La2O3(0001) (hexagonal, hydroxylated, 10.0 OH/nm²), butanethiol adsorbed, in-plane cell area 1.20 nm², pressure of the gas 10 Pa; transition-state theory on r²SCAN+rVV10 (remark: not checked against measurements; includes a rearrangement of the surface; the slab has a lower form; the surface has many forms, and lower ones may exist); log10(equilibrium coverage) of the molecularly adsorbed species at 250 °C, as a fraction of sites and with reactions neglected: -6.1
Me-amd adsorbed on Ni/Si-terminated NiSi(111), Me-amd: N,N'-dimethylacetamidinate; RPBE//rev-vdW-DF2 (remark: the same calculation in rev-vdW-DF2 missed its lab check); formation energy (gas-phase references: CH4, NH3, H2): 4.42 eV
InGaZnO4 (amorphous, low density, 5.24 g/cm³), O atom (bonded to 1 In, 1 Ga and 1 Zn; 2.75 Å from the defect) at an O vacancy holding one H (charge -1; as H on metal; the missing O was bonded to 1 In, 1 Ga and 1 Zn; nearest metals Ga at 1.8 Å, Zn at 2.1 Å, In at 2.3 Å, Zn at 2.9 Å and Zn at 3.2 Å); HSE06 on r²SCAN geometries (remark: such values missed their lab check; a learned potential made the glass; it may ionize in a larger cell; metals trap two of the electrons, and in HSE06 such forms are almost never as stable as charge +1); NQCC C_Q for ¹⁷O: 5.20 MHz
otherwise H-covered Si(001) with a (2×1) reconstruction, reaction CH3* + H* → CH4(g) (recombinative desorption) at neighbouring atoms of two dimers in one row (Ge-CH3 and Ge-H), 2.36 nm² slab cell; r²SCAN+rVV10 (remark: not checked against measurements; a state with two lone dangling bonds may have a lower, spin-polarized form); ΔE_rxn (separated products): 1.31 eV; energy change of reaction up to the adsorbed products: 1.17 eV; desorption energy E_des (gaseous product): 0.14 eV